Simulation summary

the (32-51) twin boundary in hcp Ru by r²SCAN (remark: this method missed its lab check) → grain boundary energy 2.02 J/m², excess volume per area 0.28 Å
Σ39 (752)[-111] symmetric tilt grain boundary in diamond-cubic Si by r²SCAN (remark: not checked against measurements) → grain boundary energy 0.628 J/m², excess volume per area 0.06 Å